First-principles data

AgVS₂ (space group C2/m) by HSE06 → computed E_g 1.46 eV